r2SCAN run on non-crystalline InGaZnO₄, O atom (bonded to 1 In, 1 Ga and 1 Zn; 3.11 Å from the defect) at interstitial H (charge -1; as H on metal; nearest metals In at 1.8 Å, In at 1.9 Å, Ga at 3.1 Å, Ga at 3.2 Å and Zn at 3.4 Å) (remark: such values missed their lab check; a learned potential made the glass; usually not the lowest form at this charge; includes a lasting rearrangement of the glass) finished: nuclear quadrupole coupling constant C_Q of ¹⁷O = 5.06 MHz, quadrupolar asymmetry = 0.48